Computed values

DFT-r2SCAN gives Ta₂Rh₆B (Fm3̄m) a volume of 14 Å3/atom.
r2SCAN+rVV10 gives tetragonal CsAuCl3 perovskite (I4/mmm) a hole effective mass in the ab plane of 0.17 m0 and a m_h* along c of 1.0 m0.
DFT-HSE06 gives Tl₄CrI₆ (P4/mnc) a calculated E_g (direct) of 2.04 eV and a calculated band-gap energy (incl. SOC) of 1.95 eV.
DFT-r2SCAN predicts that CaRhAl₅ (P4/mmm) has a plasma frequency ω_p of 4.82 eV, a √⟨v_F²⟩ of 7.31 ×10⁵ m/s, a bulk resistivity × electron mean free path of 16.2 ×10⁻¹⁶ Ω m², an ω_p,min of 4.19 eV, a highest plasma frequency ω_p in any direction of 5.10 eV and a ρλ product along the best axis of 14.2 ×10⁻¹⁶ Ω m².